First-principles data

Task: estimate the r2SCAN+D3(BJ)-ATM result for As1 Be1 Na1 (space group P4/nmm, No. 129).
Answer: mean electronic relative permittivity 7.277 and long-wavelength refractive index (mean over directions) 2.698

Q: What does DFT-r2SCAN give for ordered Cs<sub>1.5</sub>Rb<sub>0.5</sub>CuP (space group Pm, No. 6) (-3.6% biaxial strain in the (100) plane) (remark: doubtful)?
A: The mean electronic relative permittivity is 6.187 and the long-wavelength refractive index (mean over directions) is 2.487.

Q: What does DFT-PBEsol give for Ca2 Li1 P1 Se1 (space group P4/mmm, No. 123) (-3% biaxial strain in the (001) plane) (remark: doubtful)?
A: The mean electronic relative permittivity is 7.296 and the long-wavelength refractive index (mean over directions) is 2.701.

Q: What does EV93 give for In6 O12 W1 (space group R-3, No. 148) (-3.6% uniaxial strain along [0001])?
A: The mean electronic relative permittivity is 4.834, the long-wavelength refractive index (mean over directions) is 2.199 and the birefringence (extraordinary less ordinary index) is -0.073.

Q: What does DFT-r2SCAN give for Cl4 K2 O2 Ru1 (space group I4/mmm, No. 139)?
A: The mean electronic relative permittivity is 3.047 and the long-wavelength refractive index (mean over directions) is 1.745.

Task: estimate the DFT-PBEsol result for MgZnCl2 (space group C2/m) (remark: doubtful: it relaxed to a cell whose proportions differ from the given one's by over 8%).
Answer: mean electronic relative permittivity 5.587 and long-wavelength refractive index (mean over directions) 2.364

Task: estimate the r2SCAN+D3(BJ)-ATM result for As2 Ba3 O8 (space group R-3m, No. 166).
Answer: mean electronic relative permittivity 3.289, long-wavelength refractive index (mean over directions) 1.814 and birefringence (extraordinary less ordinary index) 0.017

Task: estimate the DFT-PBEsol result for titanium orthosilicate (TiSiO<sub>4</sub>) (space group Cmmm, No. 65) (remark: doubtful).
Answer: mean electronic relative permittivity 5.740 and long-wavelength refractive index (mean over directions) 2.396

Task: estimate the DFT-r2SCAN result for Ba3 Hf1 O9 Ti1 Zr1 (space group P3m1, No. 156).
Answer: mean electronic relative permittivity 4.847, long-wavelength refractive index (mean over directions) 2.202 and birefringence (extraordinary less ordinary index) -0.003

Task: estimate the DFT-PBEsol result for bismuth orthoarsenate (BiAsO<sub>4</sub>) (space group Pbcn, No. 60).
Answer: mean electronic relative permittivity 5.381 and long-wavelength refractive index (mean over directions) 2.320
As measured, BiAsO4 (tetrarooseveltite, scheelite type, I41/a) has a refractive index of 2.2 (at 589 nm, mean index).

Q: What does DFT-PBEsol give for Ca4 Pb1 Sn1 Te6 (space group C2/m, No. 12)?
A: The mean electronic relative permittivity is 11.31 and the long-wavelength refractive index (mean over directions) is 3.363.

Task: estimate the HLE16 result for Cs2GaCl5 (space group I4mm).
Answer: mean electronic relative permittivity 2.163, long-wavelength refractive index (mean over directions) 1.471 and birefringence (extraordinary less ordinary index) -0.032

Q: What does DFT-r2SCAN give for Li2AlGaI8 (space group C2)?
A: The mean electronic relative permittivity is 3.338 and the long-wavelength refractive index (mean over directions) is 1.827.

Q: What does DFT-PBEsol give for Ge1 N4 Sc2 Zn1 (space group Pm, No. 6) (remark: doubtful)?
A: The mean electronic relative permittivity is 6.870 and the long-wavelength refractive index (mean over directions) is 2.621.

Task: estimate the DFT-PBEsol result for ordered Mg<sub>0.25</sub>Cd<sub>0.5</sub>Hg<sub>0.25</sub>S (space group Pm, No. 6) (-1.2% uniaxial strain along [001]) (remark: doubtful).
Answer: mean electronic relative permittivity 6.285 and long-wavelength refractive index (mean over directions) 2.507

Task: estimate the DFT-r2SCAN result for Mg1 O4 Y2 (space group Cmcm, No. 63).
Answer: mean electronic relative permittivity 3.842 and long-wavelength refractive index (mean over directions) 1.960

Task: estimate the EV93 result for Ag1 Na1 Nb6 O16 (space group C2, No. 5).
Answer: mean electronic relative permittivity 5.698 and long-wavelength refractive index (mean over directions) 2.387

Q: What does DFT-PBEsol give for Br1 Cl4 I1 Rb2 Se1 (space group I4mm, No. 107) (+2.25% shear strain between [100] and [001])?
A: The mean electronic relative permittivity is 4.303 and the long-wavelength refractive index (mean over directions) is 2.074.

Task: estimate the DFT-PBEsol result for Al1 Sb1 Te1 Zn1 (space group R3m, No. 160) (+1% uniaxial strain along [1-100]) (remark: doubtful).
Answer: mean electronic relative permittivity 10.54 and long-wavelength refractive index (mean over directions) 3.247

Q: What does DFT-PBEsol give for K2 P1 Rb1 (space group Fm-3m, No. 225) (remark: doubtful)?
A: The mean electronic relative permittivity is 6.502 and the long-wavelength refractive index (mean over directions) is 2.550.

Q: What does DFT-r2SCAN give for Ac4 Br4 S1 Se3 (space group I-42m, No. 121)?
A: The mean electronic relative permittivity is 4.640, the long-wavelength refractive index (mean over directions) is 2.154 and the birefringence (extraordinary less ordinary index) is -0.113.

Task: estimate the DFT-r2SCAN result for BaCa2I5Br (space group Cm).
Answer: mean electronic relative permittivity 3.297 and long-wavelength refractive index (mean over directions) 1.816

Q: What does DFT-r2SCAN give for Cs2LiAg3Cl4I2 (space group P1)?
A: The mean electronic relative permittivity is 3.090 and the long-wavelength refractive index (mean over directions) is 1.758.

Task: estimate the DFT-PBEsol result for silver antimony diselenide (AgSbSe<sub>2</sub>) (space group Pnma, No. 62) (on the lattice of AgSbS2) (remark: doubtful).
Answer: mean electronic relative permittivity 18.70 and long-wavelength refractive index (mean over directions) 4.324